Relaxed structures from a DFT study of an ordered alloy with Se on 1 of 8 As sites in GaAs (F-43m); neutral Ga8As7Se cell of symmetry F-43m, in tension along [111]

They can include metastable forms, forms that only their symmetry keeps from distorting, and reference structures, such as a clean host or a free molecule. Many lattices were held, and may come from another functional.

The crystal with its guest (Ga8As7Se), relaxed in r2SCAN with the lattice free:
{"group": "Imm2", "cell": {"a": 8.082, "b": 8.084, "c": 11.429}, "sites": [["As", "2a", 0, 0, 0.3808], ["As", "2a", 0, 0, 0.8789], ["As", "2b", 0, 0.5, 0.3802], ["As", "8e", 0.249, 0.2488, 0.6299], ["Ga", "4c", 0.2414, 0, 0.2503], ["Ga", "4c", 0.2486, 0.5, 0.2557], ["Ga", "4d", 0, 0.2412, 0.0092], ["Ga", "4d", 0, 0.2509, 0.5044], ["Se", "2b", 0, 0.5, 0.8799]]}

The crystal with its guest (Ga8As7Se), relaxed in r2SCAN with its tensile strain held at 1% and its other strains free:
{"group": "R3m", "cell": {"a": 8.06, "c": 19.995}, "sites": [["As", "3a", 0, 0, 0.3753], ["As", "9b", 0.0015, 0.5008, 0.375], ["As", "9b", 0.1674, 0.3347, 0.2089], ["Ga", "3a", 0, 0, 0.0042], ["Ga", "3a", 0, 0, 0.4991], ["Ga", "9b", 0.0016, 0.5008, 0.9999], ["Ga", "9b", 0.1722, 0.3444, 0.8314], ["Se", "3a", 0, 0, 0.8756]]}

The crystal with its guest (Ga8As7Se), relaxed in r2SCAN with its tensile strain held at 2.5% and its other strains free:
{"group": "R3m", "cell": {"a": 8.033, "c": 20.292}, "sites": [["As", "3a", 0, 0, 0.6244], ["As", "9b", 0.0015, 0.5007, 0.1242], ["As", "9b", 0.1677, 0.3354, 0.9579], ["Ga", "3a", 0, 0, 0.5013], ["Ga", "3a", 0, 0, 0.9955], ["Ga", "9b", 0.0102, 0.5051, 0.5024], ["Ga", "9b", 0.1676, 0.3351, 0.3339], ["Se", "3a", 0, 0, 0.1236]]}

The crystal with its guest (Ga8As7Se), relaxed in r2SCAN with its tensile strain held at 5% and its other strains free:
{"group": "R3m", "cell": {"a": 7.992, "c": 20.787}, "sites": [["As", "3a", 0, 0, 0.376], ["As", "9b", 0.0028, 0.5014, 0.3759], ["As", "9b", 0.1675, 0.3349, 0.2095], ["Ga", "3a", 0, 0, 0.0049], ["Ga", "3a", 0, 0, 0.4981], ["Ga", "9b", 0.0021, 0.5011, 0.9989], ["Ga", "9b", 0.1713, 0.3427, 0.8302], ["Se", "3a", 0, 0, 0.8771]]}

The crystal with its guest (Ga8As7Se), relaxed in r2SCAN with its tensile strain held at 7.5% and its other strains free:
{"group": "R3m", "cell": {"a": 7.962, "c": 21.282}, "sites": [["As", "3a", 0, 0, 0.6237], ["As", "9b", 0.0018, 0.5009, 0.1237], ["As", "9b", 0.1683, 0.3365, 0.957], ["Ga", "3a", 0, 0, 0.5023], ["Ga", "3a", 0, 0, 0.9948], ["Ga", "9b", 0.0091, 0.5046, 0.5034], ["Ga", "9b", 0.1677, 0.3355, 0.3346], ["Se", "3a", 0, 0, 0.123]]}

The crystal with its guest (Ga8As7Se), relaxed in r2SCAN with its tensile strain held at 10% and its other strains free:
{"group": "R3m", "cell": {"a": 7.937, "c": 21.777}, "sites": [["As", "3a", 0, 0, 0.3765], ["As", "9b", 0.0038, 0.5019, 0.3765], ["As", "9b", 0.1676, 0.3352, 0.2096], ["Ga", "3a", 0, 0, 0.0061], ["Ga", "3a", 0, 0, 0.4977], ["Ga", "9b", 0.0025, 0.5012, 0.9987], ["Ga", "9b", 0.1712, 0.3424, 0.8296], ["Se", "3a", 0, 0, 0.8763]]}

The crystal with its guest (Ga8As7Se), relaxed in r2SCAN with its tensile strain held at 12.5% and its other strains free:
{"group": "R3m", "cell": {"a": 7.918, "c": 22.272}, "sites": [["As", "3a", 0, 0, 0.6236], ["As", "9b", 0.0019, 0.5009, 0.1241], ["As", "9b", 0.1691, 0.3383, 0.9567], ["Ga", "3a", 0, 0, 0.5023], ["Ga", "3a", 0, 0, 0.9916], ["Ga", "9b", 0.009, 0.5045, 0.5039], ["Ga", "9b", 0.1681, 0.3363, 0.3344], ["Se", "3a", 0, 0, 0.125]]}

The crystal with its guest (Ga8As7Se), relaxed in r2SCAN with its tensile strain held at 15% and its other strains free:
{"group": "R3m", "cell": {"a": 7.911, "c": 22.767}, "sites": [["As", "3a", 0, 0, 0.6231], ["As", "9b", 0.0021, 0.501, 0.1257], ["As", "9b", 0.1722, 0.3443, 0.9558], ["Ga", "3a", 0, 0, 0.5029], ["Ga", "3a", 0, 0, 0.9769], ["Ga", "9b", 0.01, 0.505, 0.505], ["Ga", "9b", 0.1699, 0.3398, 0.3349], ["Se", "3a", 0, 0, 0.1328]]}

The crystal with its guest (Ga8As7Se), relaxed in r2SCAN with its tensile strain held at 14.37% and its other strains free:
{"group": "R3m", "cell": {"a": 7.911, "c": 22.642}, "sites": [["As", "3a", 0, 0, 0.6233], ["As", "9b", 0.0018, 0.5009, 0.1252], ["As", "9b", 0.1714, 0.3429, 0.956], ["Ga", "3a", 0, 0, 0.5027], ["Ga", "3a", 0, 0, 0.9817], ["Ga", "9b", 0.0091, 0.5045, 0.5046], ["Ga", "9b", 0.1694, 0.3388, 0.3349], ["Se", "3a", 0, 0, 0.13]]}

The crystal with its guest (Ga8As7Se), relaxed in r2SCAN with its tensile strain held at 13.23% and its other strains free:
{"group": "R3m", "cell": {"a": 7.915, "c": 22.416}, "sites": [["As", "3a", 0, 0, 0.6235], ["As", "9b", 0.0019, 0.5009, 0.1244], ["As", "9b", 0.17, 0.3401, 0.9565], ["Ga", "3a", 0, 0, 0.5023], ["Ga", "3a", 0, 0, 0.9881], ["Ga", "9b", 0.0091, 0.5045, 0.5041], ["Ga", "9b", 0.1687, 0.3374, 0.3347], ["Se", "3a", 0, 0, 0.127]]}

The crystal with its guest (Ga8As7Se), relaxed in r2SCAN with its tensile strain held at 13.75% and its other strains free:
{"group": "R3m", "cell": {"a": 7.913, "c": 22.519}, "sites": [["As", "3a", 0, 0, 0.6235], ["As", "9b", 0.0018, 0.5009, 0.1246], ["As", "9b", 0.1703, 0.3406, 0.9564], ["Ga", "3a", 0, 0, 0.5023], ["Ga", "3a", 0, 0, 0.9868], ["Ga", "9b", 0.0091, 0.5046, 0.5042], ["Ga", "9b", 0.1688, 0.3376, 0.3347], ["Se", "3a", 0, 0, 0.1277]]}

The crystal with its guest (Ga8As7Se), relaxed in PBEsol with the lattice free:
{"group": "F-43m", "cell": {"a": 11.408}, "sites": [["As", "4a", 0, 0, 0], ["As", "24g", 0.0013, 0.25, 0.25], ["Ga", "16e", 0.1244, 0.1244, 0.1244], ["Ga", "16e", 0.1294, 0.1294, 0.6294], ["Se", "4b", 0, 0, 0.5]]}

The crystal with its guest (Ga8As7Se), relaxed in PBEsol with its tensile strain held at 1% and its other strains free:
{"group": "R3m", "cell": {"a": 8.044, "c": 19.957}, "sites": [["As", "3a", 0, 0, 0.6247], ["As", "9b", 0.0017, 0.5009, 0.1243], ["As", "9b", 0.1676, 0.3352, 0.9584], ["Ga", "3a", 0, 0, 0.501], ["Ga", "3a", 0, 0, 0.9957], ["Ga", "9b", 0.0113, 0.5057, 0.5019], ["Ga", "9b", 0.1675, 0.335, 0.3335], ["Se", "3a", 0, 0, 0.1244]]}

The crystal with its guest (Ga8As7Se), relaxed in PBEsol with its tensile strain held at 2.5% and its other strains free:
{"group": "R3m", "cell": {"a": 8.016, "c": 20.254}, "sites": [["As", "3a", 0, 0, 0.3757], ["As", "9b", 0.0023, 0.5011, 0.3754], ["As", "9b", 0.1676, 0.3351, 0.2093], ["Ga", "3a", 0, 0, 0.0042], ["Ga", "3a", 0, 0, 0.4986], ["Ga", "9b", 0.0018, 0.5009, 0.9994], ["Ga", "9b", 0.172, 0.3439, 0.8309], ["Se", "3a", 0, 0, 0.8763]]}

The crystal with its guest (Ga8As7Se), relaxed in PBEsol with its tensile strain held at 5% and its other strains free:
{"group": "R3m", "cell": {"a": 7.972, "c": 20.747}, "sites": [["As", "3a", 0, 0, 0.6238], ["As", "9b", 0.0019, 0.5009, 0.1237], ["As", "9b", 0.1681, 0.3363, 0.9573], ["Ga", "3a", 0, 0, 0.502], ["Ga", "3a", 0, 0, 0.9955], ["Ga", "9b", 0.0096, 0.5048, 0.5031], ["Ga", "9b", 0.1677, 0.3353, 0.3345], ["Se", "3a", 0, 0, 0.1227]]}

The crystal with its guest (Ga8As7Se), relaxed in PBEsol with its tensile strain held at 7.5% and its other strains free:
{"group": "R3m", "cell": {"a": 7.941, "c": 21.241}, "sites": [["As", "3a", 0, 0, 0.6236], ["As", "9b", 0.0019, 0.501, 0.1235], ["As", "9b", 0.1685, 0.337, 0.9569], ["Ga", "3a", 0, 0, 0.5024], ["Ga", "3a", 0, 0, 0.9949], ["Ga", "9b", 0.0089, 0.5045, 0.5036], ["Ga", "9b", 0.1678, 0.3356, 0.3348], ["Se", "3a", 0, 0, 0.1226]]}

The crystal with its guest (Ga8As7Se), relaxed in PBEsol with its tensile strain held at 10% and its other strains free:
{"group": "R3m", "cell": {"a": 7.916, "c": 21.735}, "sites": [["As", "3a", 0, 0, 0.3765], ["As", "9b", 0.0043, 0.5021, 0.3767], ["As", "9b", 0.1677, 0.3355, 0.2098], ["Ga", "3a", 0, 0, 0.0059], ["Ga", "3a", 0, 0, 0.4973], ["Ga", "9b", 0.0024, 0.5012, 0.9984], ["Ga", "9b", 0.171, 0.342, 0.8295], ["Se", "3a", 0, 0, 0.8772]]}

The crystal with its guest (Ga8As7Se), relaxed in PBEsol with its tensile strain held at 12.5% and its other strains free:
{"group": "R3m", "cell": {"a": 7.895, "c": 22.229}, "sites": [["As", "3a", 0, 0, 0.3766], ["As", "9b", 0.0051, 0.5026, 0.3768], ["As", "9b", 0.1678, 0.3355, 0.2096], ["Ga", "3a", 0, 0, 0.0073], ["Ga", "3a", 0, 0, 0.4973], ["Ga", "9b", 0.0028, 0.5014, 0.9985], ["Ga", "9b", 0.1711, 0.3421, 0.8294], ["Se", "3a", 0, 0, 0.8762]]}

The crystal with its guest (Ga8As7Se), relaxed in PBEsol with its tensile strain held at 15% and its other strains free:
{"group": "R3m", "cell": {"a": 7.886, "c": 22.723}, "sites": [["As", "3a", 0, 0, 0.6232], ["As", "9b", 0.0019, 0.501, 0.1251], ["As", "9b", 0.1717, 0.3434, 0.9559], ["Ga", "3a", 0, 0, 0.5027], ["Ga", "3a", 0, 0, 0.983], ["Ga", "9b", 0.0089, 0.5044, 0.5047], ["Ga", "9b", 0.1693, 0.3386, 0.335], ["Se", "3a", 0, 0, 0.129]]}

The crystal with its guest (Ga8As7Se), relaxed in PBEsol with its tensile strain held at 17.5% and its other strains free:
{"group": "R3m", "cell": {"a": 7.873, "c": 23.217}, "sites": [["As", "3a", 0, 0, 0.6227], ["As", "9b", 0.0016, 0.5008, 0.1264], ["As", "9b", 0.1738, 0.3476, 0.955], ["Ga", "3a", 0, 0, 0.5029], ["Ga", "3a", 0, 0, 0.9718], ["Ga", "9b", 0.0101, 0.505, 0.5061], ["Ga", "9b", 0.1706, 0.3411, 0.335], ["Se", "3a", 0, 0, 0.1352]]}

The crystal with its guest (Ga8As7Se), relaxed in PBEsol with its tensile strain held at 13.75% and its other strains free:
{"group": "R3m", "cell": {"a": 7.887, "c": 22.476}, "sites": [["As", "3a", 0, 0, 0.3767], ["As", "9b", 0.0073, 0.5036, 0.377], ["As", "9b", 0.1677, 0.3353, 0.2091], ["Ga", "3a", 0, 0, 0.0111], ["Ga", "3a", 0, 0, 0.4974], ["Ga", "9b", 0.0039, 0.502, 0.9983], ["Ga", "9b", 0.1709, 0.3418, 0.8291], ["Se", "3a", 0, 0, 0.8741]]}

The crystal with its guest (Ga8As7Se), relaxed in RPBE with the lattice free:
{"group": "F-43m", "cell": {"a": 11.725}, "sites": [["As", "4a", 0, 0, 0], ["As", "24g", 0.0014, 0.25, 0.75], ["Ga", "16e", 0.1242, 0.1242, 0.8758], ["Ga", "16e", 0.1293, 0.1293, 0.3707], ["Se", "4b", 0, 0, 0.5]]}

The crystal with its guest (Ga8As7Se), relaxed in RPBE with its tensile strain held at 1% and its other strains free:
{"group": "R3m", "cell": {"a": 8.271, "c": 20.512}, "sites": [["As", "3a", 0, 0, 0.3753], ["As", "9b", 0.002, 0.501, 0.3748], ["As", "9b", 0.1676, 0.3352, 0.209], ["Ga", "3a", 0, 0, 0.0043], ["Ga", "3a", 0, 0, 0.499], ["Ga", "9b", 0.0022, 0.5011, 0], ["Ga", "9b", 0.1723, 0.3447, 0.8315], ["Se", "3a", 0, 0, 0.8754]]}

The crystal with its guest (Ga8As7Se), relaxed in RPBE with its tensile strain held at 2.5% and its other strains free:
{"group": "R3m", "cell": {"a": 8.244, "c": 20.817}, "sites": [["As", "3a", 0, 0, 0.3756], ["As", "9b", 0.0023, 0.5012, 0.3752], ["As", "9b", 0.1676, 0.3352, 0.2093], ["Ga", "3a", 0, 0, 0.0043], ["Ga", "3a", 0, 0, 0.4987], ["Ga", "9b", 0.0023, 0.5011, 0.9996], ["Ga", "9b", 0.1722, 0.3444, 0.831], ["Se", "3a", 0, 0, 0.8759]]}

The crystal with its guest (Ga8As7Se), relaxed in RPBE with its tensile strain held at 5% and its other strains free:
{"group": "R3m", "cell": {"a": 8.203, "c": 21.324}, "sites": [["As", "3a", 0, 0, 0.3761], ["As", "9b", 0.0028, 0.5014, 0.3757], ["As", "9b", 0.1677, 0.3354, 0.2096], ["Ga", "3a", 0, 0, 0.0046], ["Ga", "3a", 0, 0, 0.4982], ["Ga", "9b", 0.0024, 0.5012, 0.9992], ["Ga", "9b", 0.172, 0.3439, 0.8304], ["Se", "3a", 0, 0, 0.8765]]}

The crystal with its guest (Ga8As7Se), relaxed in RPBE with its tensile strain held at 7.5% and its other strains free:
{"group": "R3m", "cell": {"a": 8.17, "c": 21.832}, "sites": [["As", "3a", 0, 0, 0.3763], ["As", "9b", 0.0034, 0.5017, 0.3759], ["As", "9b", 0.1677, 0.3354, 0.2097], ["Ga", "3a", 0, 0, 0.0055], ["Ga", "3a", 0, 0, 0.498], ["Ga", "9b", 0.0027, 0.5014, 0.999], ["Ga", "9b", 0.1718, 0.3436, 0.8301], ["Se", "3a", 0, 0, 0.8763]]}

The crystal with its guest (Ga8As7Se), relaxed in RPBE with its tensile strain held at 10% and its other strains free:
{"group": "R3m", "cell": {"a": 8.15, "c": 22.34}, "sites": [["As", "3a", 0, 0, 0.6237], ["As", "9b", 0.0021, 0.5011, 0.124], ["As", "9b", 0.1689, 0.3378, 0.9572], ["Ga", "3a", 0, 0, 0.502], ["Ga", "3a", 0, 0, 0.9928], ["Ga", "9b", 0.0099, 0.505, 0.5034], ["Ga", "9b", 0.1682, 0.3364, 0.3344], ["Se", "3a", 0, 0, 0.1246]]}

The crystal with its guest (Ga8As7Se), relaxed in RPBE with its tensile strain held at 11.25% and its other strains free:
{"group": "R3m", "cell": {"a": 8.135, "c": 22.594}, "sites": [["As", "3a", 0, 0, 0.6236], ["As", "9b", 0.002, 0.501, 0.1242], ["As", "9b", 0.1695, 0.3391, 0.957], ["Ga", "3a", 0, 0, 0.502], ["Ga", "3a", 0, 0, 0.9898], ["Ga", "9b", 0.0095, 0.5048, 0.5037], ["Ga", "9b", 0.1687, 0.3373, 0.3345], ["Se", "3a", 0, 0, 0.1262]]}

The crystal with its guest (Ga8As7Se), relaxed in RPBE with its tensile strain held at 15% and its other strains free:
{"group": "R3m", "cell": {"a": 8.119, "c": 23.355}, "sites": [["As", "3a", 0, 0, 0.3768], ["As", "9b", 0.0116, 0.5058, 0.3775], ["As", "9b", 0.1675, 0.335, 0.2072], ["Ga", "3a", 0, 0, 0.0265], ["Ga", "3a", 0, 0, 0.4981], ["Ga", "9b", 0.008, 0.504, 0.9985], ["Ga", "9b", 0.1716, 0.3433, 0.828], ["Se", "3a", 0, 0, 0.865]]}

The crystal with its guest (Ga8As7Se), relaxed in RPBE with its tensile strain held at 13.75% and its other strains free:
{"group": "R3m", "cell": {"a": 8.128, "c": 23.101}, "sites": [["As", "3a", 0, 0, 0.3767], ["As", "9b", 0.0105, 0.5053, 0.3771], ["As", "9b", 0.1676, 0.3352, 0.2078], ["Ga", "3a", 0, 0, 0.023], ["Ga", "3a", 0, 0, 0.498], ["Ga", "9b", 0.0072, 0.5036, 0.9983], ["Ga", "9b", 0.1715, 0.3429, 0.8285], ["Se", "3a", 0, 0, 0.8671]]}

The crystal with its guest (Ga8As7Se), relaxed in RPBE with its tensile strain held at 13.13% and its other strains free:
{"group": "R3m", "cell": {"a": 8.133, "c": 22.975}, "sites": [["As", "3a", 0, 0, 0.3765], ["As", "9b", 0.0096, 0.5048, 0.3769], ["As", "9b", 0.1676, 0.3352, 0.2081], ["Ga", "3a", 0, 0, 0.0192], ["Ga", "3a", 0, 0, 0.498], ["Ga", "9b", 0.0062, 0.5031, 0.9984], ["Ga", "9b", 0.1713, 0.3425, 0.829], ["Se", "3a", 0, 0, 0.8693]]}

The crystal with its guest (Ga8As7Se), relaxed in RPBE with its tensile strain held at 12.08% and its other strains free:
{"group": "R3m", "cell": {"a": 8.133, "c": 22.762}, "sites": [["As", "3a", 0, 0, 0.3764], ["As", "9b", 0.0073, 0.5036, 0.3766], ["As", "9b", 0.1676, 0.3353, 0.2087], ["Ga", "3a", 0, 0, 0.0136], ["Ga", "3a", 0, 0, 0.498], ["Ga", "9b", 0.0048, 0.5024, 0.9986], ["Ga", "9b", 0.1713, 0.3426, 0.8294], ["Se", "3a", 0, 0, 0.8721]]}

The crystal with its guest (Ga8As7Se), relaxed in RPBE with its tensile strain held at 12.5% and its other strains free:
{"group": "R3m", "cell": {"a": 8.131, "c": 22.847}, "sites": [["As", "3a", 0, 0, 0.3764], ["As", "9b", 0.0079, 0.504, 0.3766], ["As", "9b", 0.1676, 0.3352, 0.2086], ["Ga", "3a", 0, 0, 0.0152], ["Ga", "3a", 0, 0, 0.4982], ["Ga", "9b", 0.0053, 0.5027, 0.9985], ["Ga", "9b", 0.1713, 0.3426, 0.8293], ["Se", "3a", 0, 0, 0.8712]]}
